First-principles data

Si: the Si(001) surface with 1 C, 2 O and 3 H added, structure cb890e by PBEsol → E − E_start 0.73 eV